[MACE-MPA-0 (machine-learned potential)] ordered Al0.25Sc0.5In0.25N in I4/mmm: bulk modulus K = 203 GPa
[MACE-MPA-0 (machine-learned potential)] ZrTi3TaN5 in I4mm: bulk modulus K = 264 GPa